Task: estimate the r2SCAN+rVV10 result for La6P2NTe3 (C2/m, no. 12).
Answer: n(La 5d) per atom summed over filled states 2.0, mean energy of the filled lanthanum 5d states measured from the Fermi level -2.80 eV, n(La 4f) per atom summed over filled states 0.2, mean energy of the filled lanthanum 4f states measured from the Fermi level -2.29 eV, n(P 3p) per atom summed over filled states 3.7 and mean energy of the filled phosphorus 3p states measured from the Fermi level -2.63 eV

Task: estimate the r²SCAN result for RbLuZnO3 (Cmcm, no. 63).
Answer: n(Rb 4p) per atom summed over filled states 6.0, DOS-weighted average of E − E_VBM over occupied Rb 4p states -9.97 eV, n(Lu 5d) per atom summed over filled states 1.3, DOS-weighted average of E − E_VBM over occupied Lu 5d states -2.75 eV, n(Lu 4f) per atom summed over filled states 14 and DOS-weighted average of E − E_VBM over occupied Lu 4f states -1.92 eV

Task: estimate the r2SCAN+rVV10 result for Rb4Y3PaSe8 (R-3m, no. 166).
Answer: n(Rb 4p) per atom summed over filled states 6.0, mean energy of the filled rubidium 4p states measured from the Fermi level -12.86 eV, n(Y 4d) per atom summed over filled states 1.8, n(Pa 6d) per atom summed over filled states 2.3, n(Pa 5f) per atom summed over filled states 1.9 and mean energy of the filled protactinium 5f states measured from the Fermi level -1.11 eV

Q: What does r²SCAN give for MgZn3(CO3)4 (R-3, no. 148)?
A: The n(Zn 3d) per atom summed over filled states is 10, the DOS-weighted average of E − E_VBM over occupied Zn 3d states is -4.26 eV, the n(C 2p) per atom summed over filled states is 1.4, the DOS-weighted average of E − E_VBM over occupied C 2p states is -6.54 eV, the n(O 2p) per atom summed over filled states is 4.9 and the DOS-weighted average of E − E_VBM over occupied O 2p states is -3.73 eV.

Task: estimate the r²SCAN result for Sr2OsN4 (P21/m, no. 11).
Answer: n(Os 5d) per atom summed over filled states 4.9, DOS-weighted average of E − E_VBM over occupied Os 5d states -4.86 eV, n(N 2p) per atom summed over filled states 4.2 and DOS-weighted average of E − E_VBM over occupied N 2p states -2.01 eV

Task: estimate the r²SCAN result for Cu3NbTe2S2 (Cmm2, no. 35).
Answer: n(Te 5p) per atom summed over filled states 4.4, DOS-weighted average of E − E_VBM over occupied Te 5p states -2.84 eV, n(S 3p) per atom summed over filled states 4.6 and DOS-weighted average of E − E_VBM over occupied S 3p states -3.97 eV

Task: estimate the r²SCAN result for V12Ga3P (Pmmm, no. 47).
Answer: n(P 3p) per atom summed over filled states 3.8 and mean energy of the filled phosphorus 3p states measured from the Fermi level -4.91 eV

Q: What does r2SCAN+U give for Sr2Cu(BO3)2 (C2/m, no. 12)?
A: The n(Cu 3d) per atom summed over filled states is 9.2, the DOS-weighted average of E − E_VBM over occupied Cu 3d states is -3.45 eV, the n(B 2p) per atom summed over filled states is 1.0, the DOS-weighted average of E − E_VBM over occupied B 2p states is -4.37 eV, the n(O 2p) per atom summed over filled states is 5.1 and the DOS-weighted average of E − E_VBM over occupied O 2p states is -2.71 eV.

Q: What does r2SCAN+rVV10 give for Rb6Au2I3Cl (C2/m)?
A: The n(Rb 4p) per atom summed over filled states is 6.0, the DOS-weighted average of E − E_VBM over occupied Rb 4p states is -9.74 eV, the n(Au 5d) per atom summed over filled states is 10, the DOS-weighted average of E − E_VBM over occupied Au 5d states is -1.03 eV, the n(I 5p) per atom summed over filled states is 5.7 and the DOS-weighted average of E − E_VBM over occupied I 5p states is -0.82 eV.

Task: estimate the r2SCAN+rVV10 result for C13H18N4O2 (P-1, no. 2).
Answer: n(N 2p) per atom summed over filled states 3.2 and DOS-weighted average of E − E_VBM over occupied N 2p states -4.50 eV

Task: estimate the r2SCAN+U result for InCrTaO6 (P42nm).
Answer: n(In 5s) per atom summed over filled states 0.5, DOS-weighted average of E − E_VBM over occupied In 5s states -5.65 eV, n(In 5p) per atom summed over filled states 0.7, DOS-weighted average of E − E_VBM over occupied In 5p states -4.10 eV, n(Cr 3d) per atom summed over filled states 3.9 and DOS-weighted average of E − E_VBM over occupied Cr 3d states -3.09 eV

Task: estimate the r2SCAN+U result for LiCuSbO4 (Imma, no. 74).
Answer: n(O 2p) per atom summed over filled states 5.1 and DOS-weighted average of E − E_VBM over occupied O 2p states -3.19 eV

Task: estimate the r²SCAN result for MgP2 (P21/c, no. 14).
Answer: n(P 3p) per atom summed over filled states 3.9 and DOS-weighted average of E − E_VBM over occupied P 3p states -3.30 eV

Q: What does r²SCAN give for Y2Zn2Te (P-6m2, no. 187)?
A: The n(Y 4d) per atom summed over filled states is 2.3, the mean energy of the filled yttrium 4d states measured from the Fermi level is -2.25 eV, the n(Zn 3d) per atom summed over filled states is 9.9, the mean energy of the filled zinc 3d states measured from the Fermi level is -7.31 eV, the n(Te 5s) per atom summed over filled states is 1.7 and the mean energy of the filled tellurium 5s states measured from the Fermi level is -12.08 eV.

Q: What does r²SCAN give for YbGa2H2 (P-3m1, no. 164)?
A: The n(Ga 4p) per atom summed over filled states is 2.2, the mean energy of the filled gallium 4p states measured from the Fermi level is -3.87 eV, the n(H 1s) per atom summed over filled states is 1.0 and the mean energy of the filled hydrogen 1s states measured from the Fermi level is -5.80 eV.

Task: estimate the r²SCAN result for Pd14AgTe (Amm2, no. 38).
Answer: n(Te 5p) per atom summed over filled states 3.8 and mean energy of the filled tellurium 5p states measured from the Fermi level -5.58 eV

Task: estimate the r²SCAN result for La3PtCu2In3 (P-62m, no. 189).
Answer: n(Cu 3d) per atom summed over filled states 9.7, mean energy of the filled copper 3d states measured from the Fermi level -3.16 eV, n(In 5s) per atom summed over filled states 1.1, mean energy of the filled indium 5s states measured from the Fermi level -5.55 eV, n(In 5p) per atom summed over filled states 2.2 and mean energy of the filled indium 5p states measured from the Fermi level -2.15 eV

Q: What does r²SCAN give for Hf2Ni3Al5 (Cmc21)?
A: The n(Hf 5d) per atom summed over filled states is 3.2, the mean energy of the filled hafnium 5d states measured from the Fermi level is -2.47 eV, the n(Ni 3d) per atom summed over filled states is 8.9, the mean energy of the filled nickel 3d states measured from the Fermi level is -2.36 eV, the n(Al 3p) per atom summed over filled states is 2.3 and the mean energy of the filled aluminum 3p states measured from the Fermi level is -3.49 eV.

Task: estimate the r2SCAN+rVV10 result for K2TcI4Cl2 (C2/m, no. 12).
Answer: n(K 3p) per atom summed over filled states 6.0, DOS-weighted average of E − E_VBM over occupied K 3p states -13.14 eV, n(Tc 4d) per atom summed over filled states 5.4, DOS-weighted average of E − E_VBM over occupied Tc 4d states -3.05 eV, n(I 5p) per atom summed over filled states 5.4 and DOS-weighted average of E − E_VBM over occupied I 5p states -1.68 eV

Q: What does r²SCAN give for WNi3Pt4 (I4/mmm, no. 139)?
A: The n(W 5d) per atom summed over filled states is 4.8, the mean energy of the filled tungsten 5d states measured from the Fermi level is -4.11 eV, the n(Ni 3d) per atom summed over filled states is 8.8, the mean energy of the filled nickel 3d states measured from the Fermi level is -1.83 eV, the n(Pt 5d) per atom summed over filled states is 8.9 and the mean energy of the filled platinum 5d states measured from the Fermi level is -4.20 eV.

Task: estimate the r²SCAN result for TiCoPdSn (F-43m, no. 216).
Answer: n(Ti 3d) per atom summed over filled states 2.9, mean energy of the filled titanium 3d states measured from the Fermi level -2.45 eV, n(Co 3d) per atom summed over filled states 7.8, mean energy of the filled cobalt 3d states measured from the Fermi level -2.81 eV, n(Pd 4d) per atom summed over filled states 9.3 and mean energy of the filled palladium 4d states measured from the Fermi level -4.37 eV

Task: estimate the r2SCAN+U result for NiCo3(PO4)4 (Pm).
Answer: n(Ni 3d) per atom summed over filled states 8.0, DOS-weighted average of E − E_VBM over occupied Ni 3d states -3.13 eV, n(Co 3d) per atom summed over filled states 6.7, DOS-weighted average of E − E_VBM over occupied Co 3d states -4.69 eV, n(P 3p) per atom summed over filled states 1.0 and DOS-weighted average of E − E_VBM over occupied P 3p states -5.14 eV

Q: What does r²SCAN give for Na3CeRh2Se6 (C2/m, no. 12)?
A: The n(Ce 5d) per atom summed over filled states is 1.9, the n(Ce 4f) per atom summed over filled states is 1.2, the mean energy of the filled cerium 4f states measured from the Fermi level is -0.38 eV, the n(Rh 4d) per atom summed over filled states is 7.9, the mean energy of the filled rhodium 4d states measured from the Fermi level is -3.13 eV and the n(Se 4p) per atom summed over filled states is 4.6.

Task: estimate the r2SCAN+rVV10 result for AlCrS3 (Cmc21).
Answer: n(Al 3p) per atom summed over filled states 1.6, n(Cr 3d) per atom summed over filled states 4.7, DOS-weighted average of E − E_VBM over occupied Cr 3d states -1.96 eV, n(S 3p) per atom summed over filled states 4.7 and DOS-weighted average of E − E_VBM over occupied S 3p states -2.63 eV

Task: estimate the r²SCAN result for Ca2NiPd3Ga4 (P-4m2, no. 115).
Answer: n(Ga 4p) per atom summed over filled states 2.4 and mean energy of the filled gallium 4p states measured from the Fermi level -2.92 eV

Q: What does r²SCAN give for Nb4MnSi3 (I4/mcm, no. 140)?
A: The n(Nb 4d) per atom summed over filled states is 4.4, the mean energy of the filled niobium 4d states measured from the Fermi level is -2.51 eV, the n(Mn 3d) per atom summed over filled states is 5.7, the mean energy of the filled manganese 3d states measured from the Fermi level is -2.59 eV, the n(Si 3p) per atom summed over filled states is 2.9 and the mean energy of the filled silicon 3p states measured from the Fermi level is -3.73 eV.

Task: estimate the r²SCAN result for La2ZnGa3Al4 (P-4m2, no. 115).
Answer: n(La 5d) per atom summed over filled states 2.2, mean energy of the filled lanthanum 5d states measured from the Fermi level -2.70 eV, n(La 4f) per atom summed over filled states 0.2, mean energy of the filled lanthanum 4f states measured from the Fermi level -1.54 eV, n(Zn 3d) per atom summed over filled states 9.9 and mean energy of the filled zinc 3d states measured from the Fermi level -7.92 eV

Task: estimate the r2SCAN+rVV10 result for Ti3Te4Se2 (P3m1, no. 156).
Answer: n(Ti 3d) per atom summed over filled states 2.8, mean energy of the filled titanium 3d states measured from the Fermi level -2.63 eV, n(Te 5s) per atom summed over filled states 1.8, mean energy of the filled tellurium 5s states measured from the Fermi level -11.23 eV, n(Te 5p) per atom summed over filled states 4.3 and mean energy of the filled tellurium 5p states measured from the Fermi level -2.81 eV

Q: What does r²SCAN give for Gd4RuCd (F-43m, no. 216)?
A: The n(Cd 4d) per atom summed over filled states is 9.9 and the mean energy of the filled cadmium 4d states measured from the Fermi level is -8.81 eV.

Q: What does r²SCAN give for Mg6InSn5 (Immm, no. 71)?
A: The n(In 5s) per atom summed over filled states is 1.5, the mean energy of the filled indium 5s states measured from the Fermi level is -5.33 eV, the n(In 5p) per atom summed over filled states is 2.7, the mean energy of the filled indium 5p states measured from the Fermi level is -3.22 eV, the n(Sn 5s) per atom summed over filled states is 1.7 and the mean energy of the filled tin 5s states measured from the Fermi level is -7.18 eV.

Task: estimate the r²SCAN result for MgPd2Ag6 (C2/m).
Answer: n(Pd 4d) per atom summed over filled states 9.6, mean energy of the filled palladium 4d states measured from the Fermi level -2.38 eV, n(Ag 4d) per atom summed over filled states 9.9 and mean energy of the filled silver 4d states measured from the Fermi level -4.81 eV

Q: What does r²SCAN give for K2CrO3(SO4) (P21/c, no. 14)?
A: The n(K 3p) per atom summed over filled states is 6.0, the DOS-weighted average of E − E_VBM over occupied K 3p states is -10.77 eV, the n(Cr 3d) per atom summed over filled states is 3.9, the DOS-weighted average of E − E_VBM over occupied Cr 3d states is -3.75 eV, the n(S 3p) per atom summed over filled states is 1.3 and the DOS-weighted average of E − E_VBM over occupied S 3p states is -5.78 eV.